Simulation summary

- interface between a-Dy2Hf2O7 and gallium nitride: r2SCAN with hybrid band edges (remark: a learned potential made the glass; this method failed a lab check: barrier for electrons; 4f levels left out) conduction band discontinuity ΔE_c (positive if higher in Dy2Hf2O7) 1.785 eV
- Fm-3m BaF2(111) on Im-3m Mo(111): r2SCAN+rVV10 (remark: an idealized interface; this method failed its lab check) inverse interface capacitance 1/C_i (ions relaxed) -0.5 m²/F, EOT increase with ions allowed to relax -0.2 Å